Ir6MoSi6 (P6/mmm)
functional: PBE
heat of formation: -0.27 eV atom⁻¹

ThCu2 (P6/mmm)
functional: r2SCAN
heat of formation: -0.19 eV atom⁻¹

Ac3Ge (P6_3/mmc)
functional: r2SCAN
heat of formation: -0.20 eV atom⁻¹

Sc3Ti2N3O4 (I-4m2)
functional: PBEsol
heat of formation: -2.30 eV atom⁻¹

Sn5S8Se2 (P3m1)
functional: PBE+D3(BJ)
heat of formation: -0.51 eV atom⁻¹

LiTaN2 (R-3m)
functional: PET-OMat-S (machine-learned potential)
heat of formation: -0.94 eV atom⁻¹

BaAg2SnSe4 (I222)
functional: PW91
remark: doubtful: it includes the strain energy of another functional's geometry
heat of formation: -0.75 eV atom⁻¹

InNbO4 (Cmmm)
functional: r2SCAN
heat of formation: -2.46 eV atom⁻¹

InBSb2 (R3m)
functional: r2SCAN
heat of formation: 0.36 eV atom⁻¹

LaIrPb3 (I4mm)
functional: PBEsol
heat of formation: -0.08 eV atom⁻¹

InGaAlSb3 (P3m1)
functional: PET-OMat-S (machine-learned potential)
heat of formation: -0.12 eV atom⁻¹

TiTaW2N4 (P3m1)
functional: r2SCAN
remark: doubtful: it includes the strain energy of another functional's geometry
heat of formation: -0.67 eV atom⁻¹

NaZrS2 (R3m)
functional: PBEsol
remark: doubtful: it includes the strain energy of another functional's geometry
heat of formation: -1.56 eV atom⁻¹

SrBaHfZrO6 (P4/mmm)
functional: PBEsol
heat of formation: -3.45 eV atom⁻¹

PbBi2HfO6 (Pmm2)
functional: SevenNet-0 (machine-learned potential)
heat of formation: -1.73 eV atom⁻¹

Ba3HfSn2O9 (P4/mmm)
functional: PBE
heat of formation: -2.58 eV atom⁻¹